Simulation summary

At the HSE level, substitutional Cl on the S site in a freestanding pentagonal PdS₂ monolayer shows a thermodynamically stable charge state with the Fermi level at mid-gap of 0.00 e, a q_max (stable charge states) of 0.00 e and a lower limit of the stable charge-state range of -1 e.
According to rev-vdW-DF2, HCHO adsorbed on Si-terminated CoSi₂(111) with 16.1 × 10¹⁴ atoms/cm² of predeposited Si (1.12 nm² cell) has a nearest surface Si distance from adsorbate C of 1.99 Å, a nearest surface Si distance from adsorbate O of 1.68 Å, a r(C–H) within the adsorbate of 1.10 Å and a r(C–O) within the adsorbate of 1.44 Å.
According to r²SCAN, the recoil ejection of OH from the surface of Si0.5Ge0.5(100), with OH on each dimer's Si and H on its Ge, on alternate sides of the row (kick along the outward normal to the group OH as a whole, which has 1 O-Si bond to the surface and whose O lies 0.57 Å below the highest atom, 1.22 nm² cell at 0 K) has an oxygen–silicon bond length to the surface before the kick of 1.66 Å, a O-H bond length within the group (before the kick) of 0.96 Å, a Σq_Bader of the group before the kick of -0.80 e and an initial Bader charge of the O recoil atom of -1.46 e.
At the ωB97M-V//ωB97X-D3(BJ) level, the gas-phase dissociative electron attachment e⁻ + Si(allyl)(OMe)3 → Si(allyl)(OMe)2⁻ (rearranged) + OCH3 (remark: not checked against measurements) shows an E_th (thermochemical, 0 K) of 3.80 eV.
According to r2SCAN+rVV10, a bilayer of α-In2Se3 (fourfold side up) on α-In2Se3 (fourfold side down) midway between AbBcA BaCcB and AbBcA CbAaC stacking (sites lettered from the bottom, anions in capitals, in an applied vertical field D/ε0, positive upward, atoms held fixed) (remark: not checked against measurements) has an energy relative to AbBcA BaCcB stacking at 2 V/nm of 22.12 meV per unit cell.
At the LAK on r2SCAN geometries level, an In atom (bonded to 6 O; 3.47 Å from the defect) at interstitial H (charge -1; as a hydroxyl; nearest metals In at 2.6 Å, Ga at 2.6 Å, In at 2.8 Å, In at 2.8 Å and In at 3.1 Å) in amorphous In-Ga-O with In:Ga = 3:1 (remark: such values missed their lab check, which had only other elements; a learned potential made the glass; it may ionize in a larger cell; metals trap two of the electrons, and in HSE06 such forms are almost never as stable as charge +1; includes a lasting rearrangement of the glass) shows a ¹¹⁵In quadrupolar coupling constant C_Q of 215 MHz.
At the CCSD(T)//ωB97X-D3(BJ) level, the gas-phase dissociative ionization e⁻ + BMe(OH2) → BMe + H2O⁺ + 2 e⁻ (remark: not checked against measurements) shows an E_th (thermochemical, 0 K) of 12.70 eV.
According to PBEsol on r2SCAN geometries, interstitial O at the intrinsic stacking fault on (111) in Ir (Fm-3m) (remark: not checked against measurements) has a defect–fault interaction energy at the energetically preferred fault site, negative if attractive of -0.047 eV.